When Cs3Sr2Cl7 [I4/mmm] is calculated with r2SCAN+rVV10 shifted to the HSE06 gap, the refractive index at long wavelengths is 1.60, the electronic permittivity is 2.54, the refractive index at 589 nm is 1.61, the birefringence at long wavelengths is 0.006, the birefringence at 589 nm is 0.006 and the Abbe number is 47.
We ran r2SCAN shifted to the HSE06 gap on Ga2O3 [Ia-3] and found that its refractive index at long wavelengths is 1.90, its electronic permittivity is 3.63, its refractive index at 589 nm is 1.93, its Abbe number is 47, its onset of direct absorption at 1 per μm is 4.88 eV and its computed onset above band gap is 0.55 eV. In experiments on Ga2O3 (C2/m), the refractive index is 1.93. In experiments on Ga2O3 (β, C2/m), the electronic permittivity is 3.57.
We ran r2SCAN shifted to the HSE06 gap on calcium scandium oxide [Pnma] and found that its refractive index at long wavelengths is 1.97, its electronic permittivity is 3.89, its refractive index at 589 nm is 2.01, its birefringence at long wavelengths is 0.049, its birefringence at 589 nm is 0.053 and its Abbe number is 41.
We ran r2SCAN+rVV10 shifted to the HSE06 gap on C6H20N2O9Pt [P-1] and found that its refractive index at long wavelengths is 1.66, its electronic permittivity is 2.75, its refractive index at 589 nm is 1.68, its birefringence at long wavelengths is 0.071, its birefringence at 589 nm is 0.075 and its Abbe number is 43.
When Cs4AgAuSb2 [C2/m] is calculated with r2SCAN+rVV10 shifted to the HSE06 gap, the refractive index at long wavelengths is 2.63, the electronic permittivity is 6.94, the refractive index at 589 nm is 3.64, the birefringence at long wavelengths is 0.495, the birefringence at 589 nm is 1.560 and the onset of direct absorption at 1 per μm is 1.87 eV.
When YAuSnS3 [Cmcm] is calculated with r2SCAN shifted to the HSE06 gap, the refractive index at long wavelengths is 3.06, the electronic permittivity is 9.35, the refractive index at 589 nm is 3.93, the birefringence at long wavelengths is 0.162, the birefringence at 589 nm is 0.502 and the onset of direct absorption at 1 per μm is 2.03 eV.
When AgZn3(CO3)4 [C2] is calculated with r2SCAN shifted to the HSE06 gap, the refractive index at long wavelengths is 2.18, the electronic permittivity is 4.77, the refractive index at 589 nm is 1.52, the birefringence at long wavelengths is 0.582, the birefringence at 589 nm is 0.229 and the onset of direct absorption at 1 per μm is 1.29 eV.
We ran r2SCAN+U shifted to the HSE06 gap on K2BaUF8 [I-4m2] and found that its refractive index at long wavelengths is 1.49, its electronic permittivity is 2.22, its refractive index at 589 nm is 1.50, its birefringence at long wavelengths is 0.011, its birefringence at 589 nm is 0.012 and its Abbe number is 79.
When KBaFe2Br8 [P1] is calculated with r2SCAN+U+rVV10 shifted to the HSE06 gap, the refractive index at long wavelengths is 1.87, the electronic permittivity is 3.50, the refractive index at 589 nm is 1.97, the birefringence at long wavelengths is 0.052, the birefringence at 589 nm is 0.091 and the onset of direct absorption at 1 per μm is 2.60 eV.
We ran r2SCAN shifted to the HSE06 gap on Ba4B11O20F [Cmc21] and found that its refractive index at long wavelengths is 1.63, its electronic permittivity is 2.64, its refractive index at 589 nm is 1.64, its birefringence at long wavelengths is 0.014, its birefringence at 589 nm is 0.015 and its Abbe number is 76.
We ran r2SCAN+rVV10 shifted to the HSE06 gap on C9H10N4O [P-1] and found that its refractive index at long wavelengths is 1.77, its electronic permittivity is 3.12, its refractive index at 589 nm is 1.82, its birefringence at long wavelengths is 0.501, its birefringence at 589 nm is 0.571 and its Abbe number is 21.
When Mn3Si2Se6 [P-31c] is calculated with r2SCAN shifted to the HSE06 gap, the refractive index at long wavelengths is 2.67, the electronic permittivity is 7.11, the refractive index at 589 nm is 2.88, the birefringence at long wavelengths is 0.180, the birefringence at 589 nm is 0.215 and the onset of direct absorption at 1 per μm is 2.62 eV.